PBEsol+D3 gives Na2Sb2SeS3 (space group Pm) an electron effective mass of 0.25 m₀. PBEsol+DMFT predicts that Tl substituting for Al (13-fold site) in Mn2FeAl3 (space group P4/mmm) (1 in 12) has a largest paramagnetic-state d-shell local moment at long times of 2.843 Bohr magnetons and a largest unscreened (instantaneous) d-shell local moment of 3.164 Bohr magnetons. PET-OMat-S (machine-learned potential) predicts that ordered V<sub>3</sub>Te<sub>0.5</sub>Se<sub>1.5</sub> (space group Amm2) (remark: doubtful: it includes the strain energy of another functional's geometry) has a ΔH<sub>f</sub> of -0.43 eV per atom. HSE06 predicts that the (111) antifluorite SnCa<sub>2</sub> surface (t<sub>film</sub> = 8.6 Å) (remark: doubtful: it includes the strain energy of another functional's geometry) has a surface energy σ of 0.46 J/m^2. r2SCAN+rVV10 predicts that GeBiSbTe4 (space group C2/m) has a calculated energy band gap of 0.53 eV. Experiment gives GeBiSbTe4 (trigonal, R-3m) a band gap of 0.2 eV. HSE06 gives a neutral Ag vacancy (4-fold site) in La2Ag3Zn4In (space group P-4m2) (30-atom cell) a near-Fermi-level density of states (DOS, window half-width ≈ 0.4 eV) of 0.580 states/eV per atom. HSE06 predicts that the (010) YCaO<sub>2</sub>Cl surface (space group C2/m) (t<sub>film</sub> = 7.9 Å) has a VBM depth below vacuum of 6.16 eV. HSE06 gives ordered Na<sub>0.5</sub>Li<sub>0.5</sub>NbSe<sub>2</sub> (space group P-3m1) a calculated minimum direct band gap of 1.599 eV. r2SCAN+D3(BJ) gives cobalt on the tungsten site (Co<sub>W</sub>) in 2H-WS<sub>2</sub> (1 out of 8) a lattice parameter along the a axis of 3.178 Å, a lattice parameter c of 12.31 Å, a doped-site bond distance d<sub>avg</sub>, averaged over the 6 nearest neighbours of 2.369 Å and a per-atom volume change ΔV/V<sub>0</sub> of -0.114 %. HSEsol gives the (100) GaNi<sub>2</sub>V surface (space group I4/mmm) (t<sub>film</sub> = 5.9 Å) a calculated energy band gap of 0.00 eV. BLYP predicts that the (0001) InCa<sub>3</sub>N<sub>3</sub> surface (space group P6<sub>3</sub>/m) (t<sub>film</sub> = 12.5 Å) has an EA of 2.89 eV. r2SCAN gives the (100) ZnNbTi<sub>2</sub> surface (space group I4/mmm) (t<sub>film</sub> = 5.9 Å) a nearest-neighbor distance averaged over all atoms of 2.740 Å, a vertical distance between the film's topmost and bottommost nuclei of 3.906 Å and a smallest interatomic separation of 2.710 Å. r2SCAN gives Ga<sub>7</sub>As<sub>6</sub>Sb (space group Cm) a lattice parameter along the a axis of 7.019 Å, a cell parameter along the b axis of 28.39 Å and a lattice parameter c of 4.054 Å. PBEsol gives phosphorus on the tin site (P<sub>Sn</sub>) in NaCl-type SnSe (1 out of 16) (remark: doubtful) a ΔE<sub>sub</sub> of 1.81 eV. r2SCAN gives the (11-20) surface of VS (space group P-6m2) (7.8 Å film) (remark: doubtful) a surface energy σ of 0.94 J/m^2. PET-OMat-S (machine-learned potential) predicts that AlPt<sub>8</sub> (space group I4/mmm) has a bulk modulus of 231 GPa. PBEsol predicts that indium on the zinc site (In<sub>Zn</sub>) in ZnRuMn<sub>2</sub>N (space group P4/mmm) (1 out of 8) has a near-Fermi-level density of states (DOS, window half-width ≈ 0.4 eV) of 0.702 states/eV per atom, a M<sub>tot</sub> per cell of 0.000 Bohr magnetons and a highest spin moment of any atom of 2.066 Bohr magnetons. PET-OMat-S (machine-learned potential) gives the (001) RhNb surface (space group Pmma) (t<sub>film</sub> = 14.4 Å) a surface energy σ of 2.05 J/m^2. PBEsol predicts that Fe2Pd4SeS3 (space group Cm) has an average distance from Se to its 7 nearest neighbors of 2.543 Å and an average distance from S to its 7 nearest neighbors of 2.476 Å. r2SCAN+D3(BJ)-ATM+SOC gives the (010) surface of SrPtCuAl5 (space group Imm2) (14.6 Å film) a near-Fermi-level density of states (DOS, window half-width ≈ 0.2 eV) of 0.294 states/eV per atom. v2-sregTM predicts that the (100) PbSr<sub>2</sub>Ge<sub>2</sub> surface (space group Cmmm) (t<sub>film</sub> = 4.0 Å) has a calculated energy band gap of 0.00 eV. r2SCAN+rVV10 predicts that silver on the copper site (Ag<sub>Cu</sub>) in CuCoF<sub>6</sub> (space group C2/m) (1 out of 4) (remark: doubtful) has a lattice parameter along the a axis of 4.827 Å, a cell parameter along the b axis of 8.185 Å, a lattice parameter c of 4.824 Å, a doped-site bond distance d<sub>avg</sub>, averaged over the 6 nearest neighbours of 2.067 Å and a per-atom volume change ΔV/V<sub>0</sub> of 2.156 %. r2SCAN+rVV10 gives In<sub>12</sub>AgMg<sub>3</sub> (space group P4/mmm) a near-Fermi-level density of states (DOS, window half-width ≈ 0.4 eV) of 0.385 states/eV per atom. LDA predicts that the (100) AlZn<sub>2</sub>Cu surface (space group Pmmn) (t<sub>film</sub> = 8.6 Å) (remark: doubtful) has a near-Fermi-level density of states (DOS, window half-width ≈ 0.2 eV) of 0.270 states/eV per atom. SCAN gives Hf2Cr3Al (space group R-3m) a near-Fermi-level density of states (DOS, window half-width ≈ 0.4 eV) of 1.042 states/eV per atom. PBEsol predicts that zinc on the iron site (Zn<sub>Fe</sub>) in NiCo<sub>8</sub>Fe (space group Pm) (1 out of 4) has a near-Fermi-level density of states (DOS, window half-width ≈ 0.4 eV) of 1.061 states/eV per atom, an electron spin polarization in an energy window around E<sub>F</sub> of -42.87 %, a M<sub>tot</sub> per cell of 59.57 Bohr magnetons and a highest spin moment of any atom of 2.385 Bohr magnetons. r2SCAN predicts that nickel on the aluminum site (Ni<sub>Al</sub>) (14-fold site) in Al<sub>8</sub>Mn<sub>4</sub>Lu (space group C2/m) (1 out of 16) has a ΔE<sub>sub</sub> of 0.79 eV. PBEsol gives Ti3Rh6Fe2Co (space group C2/m) a bulk modulus of 225 GPa. r2SCAN gives a neutral niobium-site vacancy (V<sub>Nb</sub>) in AgAu<sub>2</sub>Nb (space group Cm) (36-atom host supercell) an avg. 1NN radial relaxation around the defect (+ outward, − inward) of -0.032 Å and a maximum atomic displacement in the host lattice of 0.113 Å. r2SCAN+SOC gives Bi substituting for Ge (9-fold site) in ScNi6Ge4 (space group P-6m2) (1 in 12) (remark: doubtful: the average over energy may be far from the value at the Fermi level itself, and can even change the other way) a near-Fermi-level density of states (DOS, window half-width ≈ 0.4 eV) of 0.509 states/eV per atom. PBEsol predicts that Al<sub>2</sub>Cu<sub>4</sub>Ni (space group Cm) (remark: without LO-TO splitting) has a highest Γ-point phonon frequency of 391 cm-1. r2SCAN predicts that zirconium on the calcium site (Zr<sub>Ca</sub>) in infinite-layer CuCaO<sub>2</sub> (1 out of 8) has a lattice parameter along the a axis of 3.858 Å, a lattice parameter c of 3.118 Å, a doped-site bond distance d<sub>avg</sub>, averaged over the 8 nearest neighbours of 2.276 Å and a per-atom volume change ΔV/V<sub>0</sub> of -0.157 %.